the reaction AlH(acac)* → AlH* + acac* on Al-terminated RuAl(100) (acac: acetylacetonate) was studied in rev-vdW-DF2 (remark: an earlier saddle may be higher; the saddle is mainly another motion than the bond's breaking), where its Al-C bond length in the transition state (breaking bond) equals 2.32 angstrom, its TS imaginary mode frequency with a frozen slab (absolute value) equals 46 cm^-1, its q_ads(TS), net Bader charge equals -1.74 e and its zero-point energy correction to the forward activation energy equals -0.05 eV.